Computed values

When randomly placed Zr vacancies in Zr2Si [I4/mcm] (6.2 per 100 lattice sites, or 9% of the Zr sites, begun with parallel moments) is calculated with PBEsol (remark: from only one cell; not fully relaxed; relaxed without spin), the density of states at the Fermi level is 0.80 states/(eV atom).

We ran PBEsol on a-Ti45N30O25 (liquid-quenched) (remark: a learned potential made the glass) and found that its N(E_F) is 0.43 states/(eV atom).

We ran r2SCAN on PBEsol geometries on palladium atoms randomly occupying copper lattice sites in copper dialuminide [I4/mcm, tetragonal] (Cu-site fraction 9%, overall site fraction 2.9/100) and found that its density of states at the Fermi level is 0.32 states/(eV atom).

We ran PBEsol + non-self-consistent spin-orbit coupling on rescaled r2SCAN geometries on a free-standing (001) slab, 5.38 nm thick, of zirconium trialuminide [I4/mmm, tetragonal] (D0_23 structure, 37-layer slab, both surfaces Al-terminated, cut plane 2.14 Å above the next mixed Al/Zr layer) and found that its density of states at the Fermi level is 0.319 states/(eV atom).

When indium atoms randomly occupying aluminum lattice sites in nickel monoaluminide [Pm-3m, cubic] (Al-site fraction 50%, overall site fraction 25.0/100) is calculated with r2SCAN on PBEsol geometries, the density of states at the Fermi level is 0.39 states/(eV atom).

We ran LDA on PBEsol geometries on molybdenum atoms randomly occupying zirconium lattice sites in zirconium nitride [Fm-3m, cubic] (Zr-site fraction 24%, overall site fraction 12.0/100) and found that its density of states at the Fermi level is 0.27 states/(eV atom).

When rhenium atoms randomly occupying copper lattice sites in copper [Fm-3m, cubic] (12.0 defects per 100 lattice sites) is calculated with r2SCAN on PBEsol geometries, the density of states at the Fermi level is 0.44 states/(eV atom).

When randomly placed Ta atoms on Sc sites in Al3Sc [Pm-3m] (2.9 per 100 lattice sites, or 12% of the Sc sites) is calculated with PBEsol, the density of states at the Fermi level is 0.34 states/(eV atom).